Task: estimate the PBEsol result for Al₂GaRu₂Pt (Cmmm, #65) (with the lattice vectors of PtNi₂GaAl₂).
Answer: density of states at the Fermi level 0.219 states/eV per atom

Task: estimate the PBE result for B2NSb (P3m1) (on the lattice of B2NAs).
Answer: density of states at the Fermi level 0.254 states/eV per atom

Q: What does r2SCAN+rVV10 give for NiPtSi₂ (Pmc2₁, #26) (ε = +2% along [010], all other strain components zero)?
A: The density of states at the Fermi level is 0.262 states/eV per atom.

Q: What does PBEsol give for RuWO5 (Amm2) (+0.75% biaxial strain in the (100) plane)?
A: The density of states at the Fermi level is 0.231 states/eV per atom, the E_strain is 2.320 meV per atom and the ⟨σ∥⟩ (tension positive) is 3.835 GPa.